Computed values

* Au₃Mg (Pm3̄m), wavelength: 633, thickness: 10: r2SCAN, from the optical spectrum plasma energy of the free electrons 8.36 eV
* CaPr3Te4 (Pm-3m): r2SCAN+rVV10, from the optical spectrum plasma energy of the free electrons 4.93 eV
* PbLuMn2Te8 (P4mm), wavelength: 633, thickness: 10: r2SCAN+rVV10, from the optical spectrum plasma energy of the free electrons 4.66 eV
* Nd2BiTe4 (Imma): r2SCAN+rVV10, from the optical spectrum plasma energy of the free electrons 4.29 eV
* W6O15N (Cm): r2SCAN, from the optical spectrum plasma energy of the free electrons 3.58 eV
* Ruddlesden-Popper MoSr₂O₄: r2SCAN, from the optical spectrum plasma energy of the free electrons 2.40 eV
* Al₁₂Mg₁₂YLi₄ (I4̄3m): r2SCAN, from the optical spectrum plasma energy of the free electrons 3.73 eV
* MgTm₅CaS₈ (Immm): r2SCAN, from the optical spectrum plasma energy of the free electrons 4.20 eV
* Hf₂SrN₃ (P3̄m1): r2SCAN, from the optical spectrum plasma energy of the free electrons 4.86 eV
* CuNdCsTe₃ (R3m): r2SCAN, from the optical spectrum plasma energy of the free electrons 1.92 eV
* Si₃As₂Se₈ (Pccm): r2SCAN, from the optical spectrum plasma energy of the free electrons 4.38 eV
* Mg7TiNbO6N3 (P3m1): r2SCAN, from the optical spectrum plasma energy of the free electrons 2.44 eV
* Pt₂Ni₂Co (C2/m): r2SCAN+rVV10, from the optical spectrum plasma energy of the free electrons 5.62 eV
* Hf₃GaInN₃SeCl (P3̄), wavelength: 633, thickness: 10: r2SCAN+rVV10, from the optical spectrum plasma energy of the free electrons 3.80 eV
* vasilite (Pd₁₆S₇): r2SCAN, from the optical spectrum plasma energy of the free electrons 1.89 eV
* Ti₄Ge₂N₇ (R3̄m): r2SCAN+rVV10, from the optical spectrum plasma energy of the free electrons 3.86 eV